Calculated properties

Crystal & Case & Theory & ΔE relative to P63mc (form 1) [meV atom⁻¹] \\
\hline
6H-ZnS & started as P63mc (form 2) & r2SCAN+D3(BJ) & -0.23 \\